Calculated properties

* monoclinic Na5InSe2S2 (P21, monoclinic): MACE-MPA-0 (machine-learned potential) shear sound speed (polycrystalline) 1.790 km/s, θ_D from the mean sound velocity 201.9 K
* orthorhombic ordered Mg0.2Cd0.8Te (Imm2, orthorhombic), (100) surface plane, 4.7 Å thick: PBE ionization potential 5.51 eV
* monoclinic SnPbSi4Ge6 (C2, monoclinic): PET-OMat-S (machine-learned potential) mean atomic volume 24.9 A^3/atom
* rhombohedral Fe2Co3PtNi2 (R3m, rhombohedral): EAM (force field) mean atomic volume 11.6 A^3/atom